Calculated properties

Formula, Symmetry, Method, DOS at the Fermi level [per eV per atom]
Ca2LaGaO, P4/mmm, DFT (r2SCAN), 0.16
Y₃ZrSb₄, "Cmmm, #65", r2SCAN+rVV10, 0.28